{"formula": "gas-phase proton-transfer reaction NbF5 + HCl → NbClF4 + HF", "xc": "r²SCAN-D4//ωB97X-D3(BJ)", "remark": "the same calculation in ωB97M-V missed its lab check on activation energies; the saddle lies below the separated products", "ΔH‡(298 K) relative to separated reactants on the singlet surface [kJ/mol]": 13.8}